Simulation summary

At the r2SCAN+U level, Ba2NiTeO6 (010) in C2/m, no. 12 shows a surface energy per unit area of 0.96 J/m^2.
According to r²SCAN, Ag2ZnSnTe4 (110) in I-4, no. 82 (remark: may be polar) has a surface energy per unit area of 0.35 J/m^2.
At the r²SCAN level, Ba2MgNbO6 (100) in Fm-3m, no. 225 shows a surface energy per unit area of 0.94 J/m^2.
At the r2SCAN+rVV10 level, NaSiB3 (0001) in R-3m, no. 166 shows a surface energy per unit area of 1.40 J/m^2.
At the r2SCAN+rVV10 level, AlSb (100) in P42/mnm, no. 136 shows a surface energy per unit area of 0.55 J/m^2.
According to r²SCAN, the (331) surface of InN in F-43m has a surface energy per unit area of 1.83 J/m^2.
According to r2SCAN+rVV10, the (001) surface of TlNbSe3 in P21/c has a surface energy per unit area of 0.40 J/m^2.
According to r²SCAN, AgGeSbSe3 (001) in P21/c, no. 14 (remark: perhaps lowered by a distortion) has a surface energy per unit area of 0.16 J/m^2.
At the r²SCAN level, Si5C6 (21-31) in R-3c, no. 167 (remark: may be polar) shows a surface energy per unit area of 2.81 J/m^2.
At the r2SCAN+rVV10 level, Ba4PdAs2 (111) in Cc, no. 9 shows a surface energy per unit area of 0.66 J/m^2.
At the r²SCAN level, Th3N4 (100) in I-43d, no. 220 (remark: may be polar) shows a surface energy per unit area of 1.35 J/m^2.
At the r2SCAN+rVV10 level, Bi2SF4 (10-17) in R3m, no. 160 (remark: perhaps lowered by a distortion) shows a surface energy per unit area of 0.61 J/m^2.
At the r²SCAN level, orthorhombic perovskite CaRuO3 (100) shows a surface energy per unit area of 1.43 J/m^2.
At the r2SCAN+rVV10 level, TlTmTe2 (10-17) in R-3m, no. 166 shows a surface energy per unit area of 0.44 J/m^2.
According to r²SCAN, SrIr2O6 (10-12) in P-31m, no. 162 (remark: may be polar) has a surface energy per unit area of 0.95 J/m^2.
According to r²SCAN, WTc (210) in P42/mmc, no. 131 has a surface energy per unit area of 3.12 J/m^2.
According to r2SCAN+rVV10, K2CdGeSe4 (201) in Pca21, no. 29 has a surface energy per unit area of 0.43 J/m^2.
According to r2SCAN+rVV10, Ag3Au3Ge10P12 (21-31) in R3m, no. 160 (remark: may be polar) has a surface energy per unit area of 0.99 J/m^2.
At the r²SCAN level, Pd2AgZn (331) in I4/mmm, no. 139 shows a surface energy per unit area of 1.39 J/m^2.
According to r²SCAN, ZnGa2GeP4 (102) in I-42m, no. 121 has a surface energy per unit area of 0.92 J/m^2.
According to r²SCAN, LiCuIn2Te4 (101) in I-4, no. 82 has a surface energy per unit area of 0.37 J/m^2.
According to r2SCAN+rVV10, Pb3Bi2Te6 (011) in Fddd, no. 70 has a surface energy per unit area of 0.35 J/m^2.
According to r²SCAN, Ta3Mo4Re2Fe (103) in P4/mmm, no. 123 has a surface energy per unit area of 3.29 J/m^2.
At the r2SCAN+rVV10 level, the (114) surface of Hf2Si3 in I-4m2 shows a surface energy per unit area of 1.87 J/m^2.